{"formula": "Ca1 Lu2 Po4", "sg": "P2/m", "case": "neutral Po-site vacancy (V_Po) (5-fold site), 28-atom cell, from the pure elements", "xc": "PET-MAD-S 1.6 (machine-learned potential)", "defect formation enthalpy ΔHf [eV]": 4.1}
{"formula": "K1 O3 Ta1", "sg": "Pm-3m", "case": "neutral H interstitial defect (H_i), 40-atom cell, from the pure elements", "xc": "r²SCAN", "remark": "doubtful: it includes the strain energy of another functional's geometry", "defect formation enthalpy ΔHf [eV]": 1.5}
{"formula": "Sc4PdCu2Ga", "sg": "R-3m", "case": "neutral Ga-on-Sc antisite (8-fold site), 32-atom cell, from the pure elements", "xc": "r2SCAN+D3(BJ)", "defect formation enthalpy ΔHf [eV]": 0.8}
{"formula": "AuAg2In", "sg": "P4/mmm", "case": "neutral Au vacancy, 32-atom cell, from the pure elements", "xc": "r2SCAN+D3(BJ)", "remark": "doubtful: it includes the strain energy of another functional's geometry", "defect formation enthalpy ΔHf [eV]": 0.9}
{"formula": "Cu1 Hf1 In1 Se3", "sg": "Cmcm", "case": "neutral In-on-Cu antisite (In_Cu), 36-atom cell, from the pure elements", "xc": "SevenNet-0 (machine-learned potential)", "defect formation enthalpy ΔHf [eV]": 0.5}
{"formula": "Nb5Ir7", "sg": "Pmm2", "case": "neutral Nb vacancy (site 1 of 3), 24-atom cell, Ir-rich", "xc": "r2SCAN+SOC", "remark": "doubtful: it includes the strain energy of another functional's geometry", "defect formation enthalpy ΔHf [eV]": 1.2}
{"formula": "PdNb2S2Se4", "sg": "C2/m", "case": "neutral O interstitial, 27-atom cell, from the pure elements", "xc": "r2SCAN+rVV10", "defect formation enthalpy ΔHf [eV]": -0.5}
{"formula": "Cd3 Hg3 Se2 Te4", "sg": "P1", "case": "neutral H interstitial defect (H_i), 24-atom cell, from the pure elements", "xc": "MACE-MPA-0 (machine-learned potential)", "defect formation enthalpy ΔHf [eV]": 0.4}
{"formula": "P1 Pd3 Sr1", "sg": "C2/m", "case": "neutral Pd-site vacancy (V_Pd) (12-fold site), 30-atom cell, from the pure elements", "xc": "HSE", "remark": "doubtful: it includes the strain energy of another functional's geometry", "defect formation enthalpy ΔHf [eV]": 1.6}
{"formula": "VCdI4", "case": "neutral V-on-I antisite (next to 1 Cd and 2 V) in a sheet, 36-atom cell, from the pure elements", "xc": "r²SCAN", "remark": "doubtful: the run may have ended in a false, metastable or unconverged electronic or spin state", "defect formation enthalpy ΔHf [eV]": 5.1}
{"formula": "Ag1 Al4 Ge2 La1", "sg": "R-3m", "case": "neutral Ge-site vacancy (V_Ge), 32-atom cell, from the pure elements", "xc": "SevenNet-0 (machine-learned potential)", "defect formation enthalpy ΔHf [eV]": 1.1}
{"formula": "Sr2CaPt7Si2", "sg": "C2/m", "case": "neutral Si vacancy, 36-atom cell, from the pure elements", "xc": "r²SCAN", "defect formation enthalpy ΔHf [eV]": 1.5}
{"formula": "Al1 Fe1 Si1", "sg": "I4mm", "case": "neutral Al-site vacancy (V_Al), 27-atom cell, from the pure elements", "xc": "HSE", "remark": "doubtful: it includes the strain energy of another functional's geometry", "defect formation enthalpy ΔHf [eV]": 1.8}
{"formula": "C3 Hf2 N1 V2", "sg": "Pmmm", "case": "neutral H interstitial defect (H_i), 32-atom cell, from the pure elements", "xc": "r2SCAN+SOC", "defect formation enthalpy ΔHf [eV]": 1.3}
{"formula": "Ag1 Hf2 Nb1", "sg": "P4/mmm", "case": "neutral Nb-site vacancy (V_Nb), 32-atom cell, from the pure elements", "xc": "HSE", "remark": "doubtful: it includes the strain energy of another functional's geometry", "defect formation enthalpy ΔHf [eV]": 2.0}
{"formula": "MgZnO2", "sg": "P-421m", "case": "neutral Mg-on-Zn antisite (site 1 of 2), 32-atom cell, from the pure elements", "xc": "GGA-PBEsol", "defect formation enthalpy ΔHf [eV]": -2.3}
{"formula": "Ca2 Ir1 O4", "sg": "Cmmm", "case": "neutral interstitial Ca (Ca_i), 28-atom cell, from the pure elements", "xc": "vdW-DF2", "remark": "doubtful: it includes the strain energy of another functional's geometry", "defect formation enthalpy ΔHf [eV]": -4.4}
{"formula": "Li2MgZnN2", "sg": "R3m", "case": "neutral Zn vacancy, 24-atom cell, from the pure elements", "xc": "r2SCAN+D3(BJ)", "remark": "doubtful: it includes the strain energy of another functional's geometry", "defect formation enthalpy ΔHf [eV]": 3.2}
{"formula": "HfTi2TaN4", "sg": "Pmm2", "case": "neutral Ti-on-Ta antisite, 32-atom cell, from the pure elements", "xc": "WC", "remark": "doubtful: it includes the strain energy of another functional's geometry", "defect formation enthalpy ΔHf [eV]": -1.0}
{"formula": "Bi1 Cu1 Pd6", "sg": "P4/mmm", "case": "neutral Pd-site vacancy (V_Pd) (next to 4 Cu and 8 Pd), 32-atom cell, from the pure elements", "xc": "HSE", "remark": "doubtful: it includes the strain energy of another functional's geometry", "defect formation enthalpy ΔHf [eV]": 1.4}
{"formula": "Te1 Ti1", "sg": "P4/nmm", "case": "neutral Ti-on-Te antisite (Ti_Te), 32-atom cell, Ti-rich", "xc": "rVV10", "defect formation enthalpy ΔHf [eV]": 1.2}
{"formula": "Ba3 Si4 Zn4", "sg": "Immm", "case": "neutral interstitial Zn (Zn_i), 33-atom cell, from the pure elements", "xc": "optPBE-vdW", "remark": "doubtful: it includes the strain energy of another functional's geometry", "defect formation enthalpy ΔHf [eV]": 1.4}
{"formula": "Mn1 Te6 Ti2", "sg": "P-3m1", "case": "neutral Mn-on-Ti antisite (Mn_Ti), 36-atom cell, from the pure elements", "xc": "rVV10", "defect formation enthalpy ΔHf [eV]": 1.7}
{"formula": "Cu7 Ni5", "sg": "Pmm2", "case": "neutral Ni-site vacancy (V_Ni) (site 4 of 5), 48-atom cell, Ni-rich", "xc": "vdW-DF2", "remark": "doubtful: it includes the strain energy of another functional's geometry", "defect formation enthalpy ΔHf [eV]": 0.4}
{"formula": "Ba2LaNbO6", "sg": "R-3", "case": "neutral Ba vacancy, 30-atom cell, from the pure elements", "xc": "PET-OMat-S (machine-learned potential)", "defect formation enthalpy ΔHf [eV]": 7.2}
{"formula": "C6 Nb4 Ta1 Ti1", "sg": "P1", "case": "neutral C-site vacancy (V_C) (next to 4 Nb and 2 Ta), 36-atom cell, from the pure elements", "xc": "LDA", "remark": "doubtful: it includes the strain energy of another functional's geometry", "defect formation enthalpy ΔHf [eV]": 0.4}
{"formula": "Cd5 S2 Se4 Zn1", "sg": "P31m", "case": "neutral Se-site vacancy (V_Se) (site 1 of 2), 36-atom cell, from the pure elements", "xc": "GGA-PBEsol", "defect formation enthalpy ΔHf [eV]": 2.8}
{"formula": "Nb1 Ru6 Ta2 Ti3", "sg": "I4mm", "case": "neutral Ta-on-Ti antisite (Ta_Ti) (site 2 of 3), 24-atom cell, from the pure elements", "xc": "GGA-PBEsol", "defect formation enthalpy ΔHf [eV]": 1.1}
{"formula": "YAgAl", "sg": "P-6m2", "case": "neutral Y vacancy (site 1 of 2), 36-atom cell, from the pure elements", "xc": "r2SCAN+SOC", "remark": "doubtful: it includes the strain energy of another functional's geometry", "defect formation enthalpy ΔHf [eV]": 3.1}
{"formula": "Ge8 Si1 Sn3", "sg": "Pmm2", "case": "neutral Sn-site vacancy (V_Sn) (next to 2 Si and 2 Sn), 24-atom cell, from the pure elements", "xc": "LAK", "remark": "doubtful: it includes the strain energy of another functional's geometry", "defect formation enthalpy ΔHf [eV]": 1.3}
{"formula": "As4 Hf1 Pd4 Zr2", "sg": "P1", "case": "neutral As-on-Zr antisite (As_Zr) (15-fold site), 33-atom cell, from the pure elements", "xc": "GGA-PBEsol", "defect formation enthalpy ΔHf [eV]": 3.3}
{"formula": "Li1 O8 W2 Y1", "sg": "P2/c", "case": "neutral W-on-Y antisite (W_Y), 48-atom cell, from the pure elements", "xc": "r²SCAN", "defect formation enthalpy ΔHf [eV]": 7.3}